First-principles data

| formula | symmetry | functional | result |
|---|---|---|---|
| Ag2BaIn2 | C2/c | DFT-r2SCAN | mean Ba Bader volume 29.4 Å^3; mean Ag Bader volume 24.7 Å^3; mean In Bader volume 29.9 Å^3 |
| NiTiZr | P4/nmm | DFT-r2SCAN | bare intraband plasma frequency ħω_p 2.79 eV; minimum unscreened plasma energy over polarizations 2.60 eV; lowest plasmon excitation energy 15.26 eV; solar absorptivity of the opaque material 45 %; luminous transmittance of a 10 nm thick film 22 %; width of the photon-energy range with hyperbolic dispersion 0.00 eV |
| Ca2O5PdSr | Immm | DFT-r2SCAN | average electron effective mass 0.32 m0 |
| K3PrTb2O6 | C2/m | DFT-r2SCAN | electron DOS mass m_de 1.4 m0; effective density of states for electrons at T = 300 K 4.1e+19 cm⁻³; energy offset of the second conduction band from the first 0.69 eV; hole effective mass m_h* 3.1 m0; density-of-states mass m_d* for holes 5.5 m0; effective valence band density of states (300 K) 3.2e+20 cm⁻³ |